{"compound": "bare Mo(110)", "system": "reaction MoO2(acac)2 → MoO(acac)2* + O* (MoO2(acac)2 = bis(acetylacetonato)dioxomolybdenum), 1.54 nm² cell", "method": "r2SCAN+rVV10", "remark": "not checked against measurements; a structure isn't fully relaxed; other bonds change too", "reaction energy from the separated reactants to the adsorbed products, with the surface annealed [eV]": -7.48}
{"compound": "NiSi(010) surface step CHNH(ad) → HCN(ad) + H(ad) (Ni/Si-terminated, cell edges b < a < c)", "method": "optB88-vdW//rev-vdW-DF2", "remark": "not checked against measurements", "reaction energy with each species adsorbed separately [eV]": 0.22}
{"compound": "reaction AlH2(CH3CH(CH3)O)* → AlH2* + CH3CH(CH3)O* on Al-terminated γ-TiAl(110)", "method": "RPBE//rev-vdW-DF2", "remark": "this method puts whole depositions too far uphill", "reaction energy with each species adsorbed separately [eV]": 0.40}
{"compound": "reaction HF* + O* → OH* + F* on Si-terminated tetragonal WSi2(112)", "method": "RPBE//rev-vdW-DF2", "remark": "not checked against measurements; the surface itself rearranges", "reaction energy with each species adsorbed separately [eV]": -2.09}
{"compound": "CH2CH* → CH2* + CH* step on the Si-terminated ZrSi2(021) slab (bulk axes ordered c < a < b)", "method": "rev-vdW-DF2", "remark": "not checked against measurements", "reaction energy with each species adsorbed separately [eV]": -0.15}
{"compound": "H-transfer step from adsorbed (CH3)2NNH2 to the Rh(111) surface, (CH3)2NNH2* → CH3N(CH2)NH2* + H*", "method": "r2SCAN+rVV10//rev-vdW-DF2", "remark": "not checked against measurements; the slab's lower magnetic state isn't used", "reaction energy with each species adsorbed separately [eV]": -0.35}
{"compound": "pristine (100) surface of TiN", "system": "reaction Ru(EtCp)2 → C14H17Ru* + H* (by C-H scission, on the surface's metal atoms; Ru(EtCp)2 = bis(ethylcyclopentadienyl)ruthenium) at a full inhibitor layer of N,N-dimethylaniline (bound by PhNMe2 → C8H10N* + ½ H2; 2.2 per nm²), 1.78 nm² supercell", "method": "r2SCAN+rVV10", "remark": "not checked against measurements", "reaction energy from the separated reactants to the adsorbed products [eV]": 1.42}
{"compound": "a-SiO2 (4.1 OH/nm²)", "system": "reaction O-H* + Hf(NMe2)4 → O-Hf(NMe2)3* + HNMe2 (Hf(NMe2)4 = tetrakis(dimethylamido)hafnium) at a full inhibitor layer of pivalic acid (bound by tBuCOOH + OH* → C5H9O2* + H2O; 2.8 per nm²), 1.45 nm² supercell", "method": "optB88-vdW//r2SCAN+rVV10", "remark": "not checked against measurements; one patch of a glass that a learned potential made; the slab has a lower form", "reaction energy from the separated reactants to the adsorbed products [eV]": -0.89, "net reaction energy with reactants and products at infinite separation [eV]": -1.49}
{"compound": "step in which adsorbed NH3 and adsorbed F react to give adsorbed NH2 and adsorbed HF on Ir(111)", "method": "rev-vdW-DF2", "remark": "not checked against measurements", "reaction energy with each species adsorbed separately [eV]": 0.38}
{"compound": "*SiHOH → *SiOH + *H on t-MoSi2(112) (tetragonal phase, Si-terminated)", "method": "optB88-vdW//rev-vdW-DF2", "remark": "not checked against measurements; the surface itself rearranges", "reaction energy with each species adsorbed separately [eV]": -0.06}
{"compound": "non-crystalline Si3N4 with 4.3 surface NH2 and 4.3 surface NH per square nanometer", "system": "reaction Mo(cht)(CO)3 → Mo(cht)(CO)2* + CO (Mo(cht)(CO)3 = tricarbonyl(cycloheptatriene)molybdenum), 1.16 nm² supercell", "method": "optB88-vdW//r2SCAN+rVV10", "remark": "not checked against measurements; its edge-sharing tetrahedra may be unusually reactive; one patch of a glass that a learned potential made; the slab has a lower form", "reaction energy from the separated reactants to the adsorbed products [eV]": -0.13, "net reaction energy with reactants and products at infinite separation [eV]": 0.10, "gaseous product desorption energy [eV]": 0.23}
{"compound": "SiH3_ad → SiH2_ad + H_ad on TiSi2(021) (C49 phase, Si termination, axes b > c > a)", "method": "rev-vdW-DF2", "remark": "not checked against measurements", "reaction energy with each species adsorbed separately [eV]": -0.03}
{"compound": "amorphous porous organosilicate (SiCOH) with a 2:3 molar ratio of methyl groups to silicon (Si27C18O45H54 structural model)", "system": "reaction Si-O + H2 → Si-H + H-O of one molecule with one Si-O bond, lowest located in a site search for this bond type", "method": "rev-vdW-DF2 on r2SCAN+rVV10 geometries", "remark": "the same calculation in r2SCAN+rVV10 missed its lab check on reaction energies; the glass is a bond-switching model", "reaction energy relative to the gas-phase molecule and the pristine glass (negative = exothermic) [eV]": 0.90}
{"compound": "Ru(0001) with 1.0 F per nm² on its terrace", "system": "etch step *RuOF + *F → RuOF2(g) (the Ru is an adatom, and takes F from the terrace), 1.01 nm² cell", "method": "RPBE//r2SCAN+rVV10", "remark": "not checked against measurements; its electronic state is in doubt", "reaction energy to the adsorbed products, before desorption [eV]": 0.25}
{"compound": "reaction Al(N(CH3)2)(Me-amd)* → Al(Me-amd)* + N(CH3)2* on Al-terminated θ-CuAl2(001)", "system": "Me-amd: N,N'-dimethylacetamidinate", "method": "r2SCAN+rVV10//rev-vdW-DF2", "remark": "this method puts whole depositions too far uphill", "reaction energy with each species adsorbed separately [eV]": 0.16}
{"compound": "Si0.5Ge0.5(100)(2×1) at 1 ML Cl coverage (one Cl on each dimer atom)", "system": "reaction Cl* + SiHCl3 → H* + SiCl4, 1.22 nm² supercell", "method": "optB88-vdW//r2SCAN+rVV10", "remark": "not checked against measurements; one random arrangement of the alloy", "reaction energy from the separated reactants to the adsorbed products [eV]": -0.54, "net reaction energy with reactants and products at infinite separation [eV]": -0.09, "gaseous product desorption energy [eV]": 0.45}
{"compound": "surface reaction Al(CH3CH(CH2)CH3)Br(ads) → AlBr(ads) + CH3CH(CH2)CH3(ads) on Al3Sc(111) with Al/Sc termination", "method": "r2SCAN+rVV10//rev-vdW-DF2", "remark": "this method puts whole depositions too far uphill", "reaction energy with each species adsorbed separately [eV]": 0.33}
{"compound": "reaction SiBr* + H* → HBr* + Si* on Si-terminated Mo3Si(110)", "method": "rev-vdW-DF2", "remark": "not checked against measurements", "reaction energy with each species adsorbed separately [eV]": 0.71}
{"compound": "a-Ta2O5 (4.7 OH/nm²)", "system": "reaction HfCp(OMe)3 → Hf(C5H5)(OMe)2* + OMe* (HfCp(OMe)3 = (cyclopentadienyl)trimethoxohafnium), 1.27 nm² supercell", "method": "r2SCAN+rVV10", "remark": "not checked against measurements; one patch of a glass that a learned potential made; the slab has a lower form", "reaction energy from the separated reactants to the adsorbed products, with the surface annealed [eV]": -2.29}
{"compound": "*CH2CC → *CHCC + *H on TaSi2(10-12) (Si-terminated)", "method": "r2SCAN+rVV10//rev-vdW-DF2", "remark": "not checked against measurements; the surface itself rearranges", "reaction energy with each species adsorbed separately [eV]": -0.23}
{"compound": "amorphous Al2O3 with 7.2 OH per nm²", "system": "reaction O-H* + InCp → O-In* + CpH (InCp = (cyclopentadienyl)indium), 1.11 nm² cell", "method": "optB88-vdW//r2SCAN+rVV10", "remark": "not checked against measurements; one patch of a glass that a learned potential made; the slab has a lower form", "reaction energy from the separated reactants to the adsorbed products [eV]": -1.03, "net reaction energy with reactants and products at infinite separation [eV]": -0.46, "gaseous product desorption energy [eV]": 0.57}
{"compound": "bare Cu(111)", "system": "reaction [C4H9S]* + Hf(OiPr)4 → OiPr* + [C4H9S]Hf(OiPr)3* (Hf(OiPr)4 = tetraisopropoxohafnium) at a full inhibitor layer of butanethiol (bound by BuSH → C4H9S* + ½ H2; 6.1 per nm²), 1.48 nm² cell", "method": "r2SCAN+rVV10", "remark": "not checked against measurements; a product has no bond to the surface, and might desorb; a surface atom is drawn up, over an unknown barrier", "reaction energy from the separated reactants to the adsorbed products [eV]": 2.51}
{"compound": "clean (110) surface of tungsten", "system": "reaction [C4H10O3Si]H* + MoCl5 → [C4H10O3Si]MoCl4* + HCl at a full inhibitor layer of butyltrihydroxysilane (bound by Si(nBu)(OH)3 → SiC4H11O3* + ½ H2; 5.4 per nm²), less one molecule per cell,, 1.48 nm² supercell", "method": "optB88-vdW//r2SCAN+rVV10", "remark": "not checked against measurements; the reference layer relaxed to a lower form; the separated products may be too high", "net reaction energy with reactants and products at infinite separation [eV]": -1.43}
{"compound": "RuI2* → RuI* + I* on Ru/Si-terminated RuSi(110) with the CsCl structure", "method": "rev-vdW-DF2", "remark": "this method puts whole depositions too far uphill", "reaction energy with each species adsorbed separately [eV]": 0.50}
{"compound": "the reaction CH2NH* → CH2* + NH* on Ni(111)", "method": "rev-vdW-DF2", "remark": "not checked against measurements", "reaction energy with each species adsorbed separately [eV]": -0.48}
{"compound": "hydroxylated monoclinic HfO2(-111), with 2.3 terminal OH and 2.3 bridging OH per nm²", "system": "reaction O-H* + O-Hf(MeCp)2(OMe)* → (O)2Hf(MeCp)2* + MeOH (later ligand exchange; following O-H* + Hf(MeCp)2Me(OMe) → O-Hf(MeCp)2(OMe)* + CH4; the grafted Hf is bonded to one O of the surface), 1.31 nm² cell", "method": "HSE06-D3(BJ)//r2SCAN+rVV10", "remark": "not checked against measurements; other bonds change too", "reaction energy including product desorption [eV]": 1.91, "reaction energy to the adsorbed products, before desorption [eV]": 1.34, "ΔE_des of the gaseous product [eV]": 0.57}
{"compound": "BO* → B* + O* on Al-terminated Al3Ta(110)", "method": "rev-vdW-DF2", "remark": "not checked against measurements", "reaction energy with each species adsorbed separately [eV]": 0.76}
{"compound": "the reaction Al(N(CH3)2)2(EtCp)* → Al(N(CH3)2)(EtCp)* + N(CH3)2* on Al-terminated RuAl(100)", "method": "optB88-vdW//rev-vdW-DF2", "remark": "this method puts whole depositions too far uphill", "reaction energy with each species adsorbed separately [eV]": 0.60}
{"compound": "acetylacetonate ligand transfer to the Al/Co-terminated CoAl(110) surface (AlH2(acac)* → AlH2* + acac*)", "system": "acac: acetylacetonate", "method": "r2SCAN+rVV10//rev-vdW-DF2", "remark": "this method puts whole depositions too far uphill; the slab's lower magnetic state isn't used", "reaction energy with each species adsorbed separately [eV]": 1.03}
{"compound": "*CH3CH2CH2 → *CH3CH2CH + *H on Al3Ti(110) (Al-terminated)", "method": "r2SCAN+rVV10//rev-vdW-DF2", "remark": "not checked against measurements", "reaction energy with each species adsorbed separately [eV]": 0.19}
{"compound": "a-HfSiO4", "system": "reaction Hf-O + NH3 → Hf-NH2 + H-O of one molecule with one Hf-O bond, 3-bond average, typical sites", "method": "r2SCAN on r2SCAN+rVV10 geometries", "remark": "the same calculation in r2SCAN+rVV10 missed its lab check on reaction energies; a learned potential made the glass; the search is unsure in glasses with a metal; at some sites the attacked bond doesn't fully break", "reaction energy relative to the gas-phase molecule and the pristine glass (negative = exothermic) [eV]": 1.09}
{"compound": "the reaction MoF3* → MoF2* + F* on Si-terminated Mo5Si3(110)", "method": "optB88-vdW//rev-vdW-DF2", "remark": "this method puts whole depositions too far uphill", "reaction energy with each species adsorbed separately [eV]": -0.32}